First-principles data

Q: What does rev-vdW-DF2 give for an ordered monolayer of the carboxylic acid C3H6O2 (R-COOH → RCOO* + ½ H2, R = ethyl) on clean Mo(110) (4.09 molecules per nm², 2 per cell) (remark: this kind of calculation missed its lab check; a carboxylate has bent over, and binds through its carbon too)?
A: The monolayer thickness (from the uncoated surface's top atom to the molecules', not counting H) is 4.0 Å.

Q: What does rev-vdW-DF2 give for an ordered monolayer of the phosphonic acid C8H19O3P (R-PO(OH)2 → RPO3H* + H*, R = octyl, H* on a surface anion) on bare rutile TiO2(110) (2.61 molecules per nm², 1 per cell) (remark: this kind of calculation missed its lab check; sensitive to the slab's thickness)?
A: The monolayer thickness (from the uncoated surface's top atom to the molecules', not counting H) is 6.5 Å.